First-principles data

- polar o-phase ZrO2 (Pca21, No. 29) with anion-site fractions of 1.56% N and 1.56% H, Zr32O62NH supercell, zero stress: r²SCAN tr(ε^S)/3 (static, relative) 25.8, clamped static relative permittivity along a (long axis) 22.1, constant-strain static dielectric constant, b-axis component 27.2, static dielectric constant along the polar c axis at fixed strain 28.0
- reaction WH2Cp2* + O* → WH2(Cp)* + cyclo[CH(O)CHCHCHCH]* on W(110): rev-vdW-DF2 (remark: the saddle is only one stage's, and another may be higher; a lower path, on which other bonds change too, may exist; DFT didn't follow the whole path) W-C bond length in the transition state (breaking bond) 2.52 Å, C-O separation at the saddle point for the nascent bond 1.53 Å, ν‡ (magnitude of the imaginary frequency, fixed slab) 71 1/cm, net Bader charge of the adsorbate at the transition state -1.92 e, zero-point energy correction to the forward activation energy 0.02 eV
- amorphous indium gallium zinc oxide with an atomic ratio of In:Ga:Zn = 10:1:1, In atom (bonded to 5 O; 2.48 Å from the defect) at an O vacancy holding one H (charge -1; as H on metal; the missing O was bonded to 4 In; nearest metals In at 2.0 Å, In at 2.0 Å, In at 2.5 Å, In at 2.5 Å and Zn at 3.4 Å): r²SCAN (remark: such values missed their lab check, which had only other elements; a learned potential made the glass; it may ionize in a larger cell; metals trap two of the electrons, and in HSE06 such forms are almost never as stable as charge +1) nuclear quadrupole interaction constant C_Q(¹¹⁵In) -354 MHz, asymmetry parameter of the nuclear quadrupole interaction 0.31
- Si-N bond breaking by acid hydrolysis (H3O⁺ in water, Si3N4 cluster model Si(NH2)3-NH2), with 4 extra explicit water molecules and 1 M etchant, via an associative route: PBE0-D3(BJ)/SMD//B3LYP-D4 (remark: this method missed its lab check; a structure keeps a stray imaginary mode) ΔG of the first intermediate (adduct) vs. separated reactants at 25 °C -34.0 kJ/mol
- amorphous indium gallium zinc oxide with an atomic ratio of In:Ga:Zn = 1:2:1, O atom (bonded to 1 In and 2 Ga; 3.68 Å from the defect) at an O vacancy holding one H (charge +1; as H on metal; the missing O was bonded to 1 In and 2 Ga; nearest metals Ga at 1.8 Å, Ga at 2.2 Å, In at 3.3 Å, In at 3.4 Å and Ga at 3.5 Å): r²SCAN (remark: not checked against measurements; a learned potential made the glass; without the cell's charged background, about 0.2 eV higher per unit of positive charge; with the core hole its sign may differ) O 1s binding energy shift in the initial-state approximation, relative to the O mean in the pristine film 0.25 eV, initial-state ΔBE(O 1s) vs. the same atom without the defect -0.22 eV
- gas-phase ligand exchange TiCpCl3 + AlCl3 → TiCl4 + AlCpCl2: CCSD(T)//ωB97X-D3(BJ) (remark: not checked against measurements) enthalpy change of the reaction at 298 K 102.7 kJ/mol
- hexacoordinate site on the (100) face of ScF3, ligand transfer F* + SiCl4 → Cl* + SiFCl3, which hands Cl to a top Sc atom (originally bonded to 6 F), cell area 1.62 nm²: rev-vdW-DF2//r²SCAN+rVV10 (remark: r2SCAN+rVV10 missed its lab check on barriers) E(TS) − E(adsorbed state) 0.45 eV, transition-state energy relative to the separated reactants -0.06 eV, reverse barrier from the adsorbed products 0.79 eV
- a bilayer of H-WSTe (S-W-Te from the bottom) on H-WSTe (Te-W-S from the bottom) in AbA CbC stacking, sites lettered from the bottom, anions in capitals: DFT-LDA (remark: not checked against measurements) calculated VBM–CBM gap 0.2 eV
- O diffusing outward at the Pd(111) surface, 6 O adatoms per cell (10.1 per nm²), the least tightly bound one going from its lowest-energy absorbed state 2.15–4.3 Å deep to the lowest-energy one up to 2.15 Å deep, the rest staying on the surface: rev-vdW-DF2 + harmonic transition-state theory (remark: not checked against measurements; the saddle leads to a state with another adatom moved) log₁₀[k(200 °C)/s⁻¹] 6.4, log₁₀[k(300 °C)/s⁻¹] 7.6, log₁₀[k(400 °C)/s⁻¹] 8.4
- Fe(001)/P4mm-PbTiO3(001)/Fe(001) junction in short circuit, thickness 17 cation planes, terminated by PbO, body-centered cubic iron strained to match the ferroelectric, abrupt junctions, single-domain state: PBEsol on r²SCAN+rVV10 geometries (remark: the same calculation in HSE06 missed its lab check; carriers spilled into the film in r2SCAN+rVV10, so barriers and fields reflect a pinned band edge, not the interface; electrons in the film probably pin an interface's barrier) electron barrier height for polarization directed away from the interface 0.54 eV, Φn (P pointing toward the interface) -0.07 eV, hole injection barrier at the electrode from which the polarization points away 1.13 eV, hole injection barrier at the electrode to which the polarization points 1.74 eV
- HfZrO4 in Pc, Al on Hf's site next to Ta on Hf's site, polar orthorhombic phase, Hf and Zr in alternate (001) planes, charge -1, spin 1/2, about C1 symmetry, nucleus: Zr with 7 O at 2.08 to 2.29 Å, 3.39 Å from the atom with the most spin: DD-PBE0 on HSE06 geometries spin density integrated over the atom's Voronoi cell 0.011 electrons
- bare Cu2O (111) substrate, C atom (bonded to 3 H and C; one of 2 alike) of intact adsorbed acetylacetone (enol), surface coverage 0.81 nm⁻²: r²SCAN ΔSCF on r²SCAN+rVV10 geometries (remark: not checked against measurements; another termination may be more stable; the surface is metastable, as it has a lower form; includes a rearrangement of the slab) core-level shift of C 1s with respect to the C bonded to 3 H and C in gaseous acetylacetone, averaged over 2 such atoms -0.53 eV, initial-state part of the C 1s shift (relative to C bonded to 3 H and C in gaseous Hacac, a mean over 2 such atoms) 1.09 eV, final-state (screening) part of the C 1s shift (relative to C bonded to 3 H and C in gaseous Hacac, a mean over 2 such atoms) -1.62 eV
- perovskite CaTiO3 with 2 In substituting for Ti and 1 O vacancy per 8 formula units, lowest-energy configuration found, zero stress, space group P1, pseudocubic axes with a ≤ b ≤ c: DFT-LDA (remark: not checked against measurements; includes local shifts around the defects) average polar shift of Ti in the a direction 0.031 Å, average Ti polar off-centering along b 0.050 Å, mean polar off-centring of titanium along the c axis 0.008 Å
- F-covered GaN(0001), θ = 0.75 per top Ga atom, recoil ejection of F from the surface, F knocked outward at 0° to the surface normal, starting 0.50 Å below the highest atom, 2 F-Ga bonds to the substrate, 1.05 nm² supercell at 0 K: r²SCAN mean F-Ga bond length between it and the substrate before the kick 2.08 Å, atoms-in-molecules (AIM) charge on the kicked F before the impulse -0.76 e, mean Bader charge on the bonded Ga neighbors before the kick 1.74 e
- saddle point for F migration into the Ni/Si-terminated (010) surface of NiSi, axes b < a < c, 1.7 F atoms/nm², between its most stable site up to 2.15 Å deep and that 2.15 to 4.3 Å deep: rev-vdW-DF2 (remark: rough, as the saddle is mainly a motion of other atoms; the saddle leads to a state with a displaced host atom) F vibrational frequency (lower of two transverse modes, frozen lattice) 236 1/cm, F local vibrational mode (LVM) frequency, higher of two normal to the migration path, host frozen 412 1/cm
- Mo in Im-3m, cleavage through a sheet of Pb on Mo sites in the (100) plane, 2.52 Pb per nm² or 1 per 4 primitive cells of the plane, neutral cell, cut between atomic planes 1.58 Å apart: PBEsol on rescaled r²SCAN geometries (remark: not checked against measurements; may be of another magnetic state) relaxed W_sep (total for the two surfaces) 5.35 J m⁻²
- loss of one H atom from adsorbed CH3CH(CH3)O to the Si/Ti-terminated Ti5Si3(0001) surface, leaving CH3CH(CH2)O* and H*: r²SCAN+rVV10//rev-vdW-DF2 (remark: the same calculation in rev-vdW-DF2 missed its lab check; run without spin, with rev-vdW-DF2's change with spin added; the program warned about an electronic state; further bonds break past the saddle) activation barrier relative to the adsorbed reactant 1.06 eV
- amorphous In-Zn oxide (In:Zn = 1:5), O atom (bonded to 1 In and 3 Zn; 3.73 Å from the defect) at interstitial H (charge +1; as a hydroxyl; nearest metals Zn at 2.3 Å, Zn at 2.4 Å, Zn at 2.5 Å, Zn at 2.5 Å and Zn at 2.8 Å): r²SCAN (remark: such values missed their lab check; a learned potential made the glass) C_Q (e²qQ/h) of ¹⁷O 2.47 MHz, asymmetry parameter of the nuclear quadrupole interaction 0.48
- reaction HfCp2Cl* → HfCp2* + Cl* on Si-terminated HfSi(210) (axes b < c < a): rev-vdW-DF2 (remark: this method missed its lab check; the top lies below the separated reactants or products) activation barrier relative to the adsorbed reactant 0.68 eV
- clean silver (111) surface, ordered monolayer of the carboxylic acid C3H6O2 (R-COOH → RCOO* + ½ H2, R = ethyl), grafting density 5.56 molecules/nm², 2 per simulation cell: optB88-vdW on rev-vdW-DF2 geometries (remark: not checked against measurements; noisy by about 0.05 eV) φ (uncoated substrate) 4.79 eV
- In-Zn-O in the amorphous phase (In:Zn at. ratio 1:2), In atom (with a share of the trapped electrons; neighbours O at 2.14, 2.15, 2.19 and 2.43 Å; nearest metal Zn at 2.61 Å; 1.64 Å from the defect) at an O vacancy (charge 0; the missing O was bonded to 1 In and 3 Zn; nearest metals Zn at 1.6 Å, In at 1.6 Å, Zn at 2.2 Å, Zn at 2.8 Å and In at 3.3 Å): LAK ΔSCF on r²SCAN geometries (remark: not checked against measurements; a learned potential made the glass; it may ionize in a larger cell) In 3d chemical shift in binding energy, referenced to the average of all In sites in the defect-free film -0.44 eV
- amorphous indium gallium zinc oxide with an atomic ratio of In:Ga:Zn = 2:1:3, O atom (bonded to 2 In, 1 Ga and 1 Zn; 2.55 Å from the defect) at an O vacancy (charge 0; the missing O was bonded to 1 Ga and 3 Zn; nearest metals Ga at 1.6 Å, Zn at 1.7 Å, Zn at 1.9 Å, Zn at 2.4 Å and Zn at 3.4 Å): r²SCAN (remark: not checked against measurements; a learned potential made the glass; with the core hole its sign may differ) O 1s binding energy shift in the initial-state approximation, relative to the O mean in the pristine film 0.03 eV, initial-state ΔBE(O 1s) vs. the same atom without the defect 0.08 eV
- adsorbate-free InP(110), band of the rock of CH3 bonded to Si (mixed with the antisymmetric Si-C stretch of CH3 bonded to Si; the 3rd highest in wavenumber of 4 such; 2 modes per cell) at the reacting site after the step SiMe3(NMe2) → SiMe3* + NMe2*, simulation cell of 1.5 nm²: rev-vdW-DF2 (remark: the product may have lower forms) harmonic vibrational frequency (intensity-weighted average) 738 1/cm
- amorphous Ga-Zn oxide (Ga:Zn = 1:2), Ga atom (with a share of the trapped electrons; neighbours O at 1.83, 1.89 and 1.96 Å; nearest metal Zn at 2.55 Å; 1.4 Å from the defect) at an O vacancy (charge 0; the missing O was bonded to 1 Ga and 3 Zn; nearest metals Ga at 1.4 Å, Zn at 1.6 Å, Zn at 2.2 Å, Zn at 2.3 Å and Zn at 3.2 Å): LAK on r²SCAN geometries (remark: such values missed their lab check; a learned potential made the glass) C_Q(⁷¹Ga) 23.4 MHz, asymmetry parameter of the nuclear quadrupole interaction 0.80
- Ga-Zn-O in the amorphous phase (Ga:Zn at. ratio 1:1), 12 non-hydroxyl O atoms (those within 4 Å of the defect) at interstitial H (charge +1; as a hydroxyl; nearest metals Zn at 2.5 Å, Ga at 2.5 Å, Ga at 2.5 Å, Ga at 2.6 Å and Zn at 2.8 Å): r²SCAN (remark: not checked against measurements; a learned potential made the glass; includes a lasting rearrangement of the glass; without the cell's charged background, about 0.2 eV higher per unit of positive charge) average initial-state O 1s BE shift vs. the same atoms in the defect-free cell -0.04 eV
- Ta4N3 in I4/mmm, nickel on the tantalum site (NiTa), ordered-vacancy NaCl-type structure, most stable of the symmetry-inequivalent sites: optB86b-vdW on r²SCAN geometries (remark: not checked against measurements) heat of solution of nickel (references: bulk Ni and bulk Ta) 1.54 eV
- monoclinic (P21/c) Hf0.5Zr0.5O2 with Al on 12.5% of the cation sites and Mo on 6.25% of the cation sites, stress-free, one quasi-random Hf13Zr13Al4Mo2O64 cell: HSE06 on r²SCAN+rVV10 geometries (remark: not checked against measurements) calculated VBM–CBM gap (counting any defect levels) 3.2 eV
- (101)-oriented alpha-cristobalite SiO2 with a silanol number of 4.9 OH/nm2 (all single silanols), reaction O-H* + SiMe(NMe2)3 → O-SiMe(NMe2)2* + HNMe2 (first ligand exchange), simulation cell of area 1.63 nm²: HSE06-D3(BJ)//r²SCAN+rVV10 with a ωB97M-V cluster correction (remark: not checked against measurements) initial-state adsorption energy ΔE_ads (negative if energetically favourable) -1.07 eV, reaction energy from separated reactants to separated products -1.17 eV, energy change on going from infinitely separated reactants to surface-bound products, before any desorb -1.50 eV, desorption energy E_des of the gaseous product 0.33 eV
- reaction RuCl* → Ru* + Cl* on Ru/Si-terminated CsCl-type RuSi(110) precovered with 14.4 Si per nm², A = 0.97 nm²: rev-vdW-DF2 (remark: this method puts whole depositions too far uphill; an adsorbed state may be short-lived; the surface itself rearranges) reaction energy E_rxn, non-interacting separate adsorbates -0.29 eV
- hexagonal La2O3 in P-3m1, aluminum on the lanthanum site next to fluorine on the oxygen site (AlLa–FO), charge 0, spin 1/2, on the O site with 6 La at a mean 2.73 Å, about C1 symmetry, nucleus: O with 4 La at 2.33 to 2.39 Å, 2.39 Å from the atom with the most spin: DD-PBE0 on HSE06 geometries (remark: the cell is far too small for this state) ¹⁷O isotropic hyperfine coupling constant -1.92 MHz, ¹⁷O anisotropic HFCC A_aniso (A∥ = A_iso + 2A_aniso) -3.94 MHz, ¹⁷O NQCC 0.88 MHz, spin density integrated over the atom's Voronoi cell 0.074 electrons
- bare (001) surface of monoclinic HfO2, surface Hf atom (bonded to 6 O and H; 1.0 Å below the adsorbate-free surface's top heavy atom) beside reacted SiHMe3 (split into C3H9Si (on Hf and O) and H (on Hf)), surface coverage 0.95 nm⁻²: r²SCAN on r²SCAN+rVV10 geometries (remark: the surface is metastable, as it has a lower form; other products may be lower) Hf Bader charge (ground state) 2.58 e, final-state partial charge on Hf from Bader analysis, including the charge of the core hole 2.68 e
- reaction HCOOH* → HCO* + OH* on Ru(0001) precovered with 1.3 (Cp) per nm², A = 1.59 nm²: r²SCAN+rVV10//rev-vdW-DF2 (remark: the same calculation in rev-vdW-DF2 missed its lab check on clean surfaces' barriers; the clean surface's cell may differ in width) coverage-induced shift of the transition-state energy from its clean-surface value, both relative to the gas phase -0.04 eV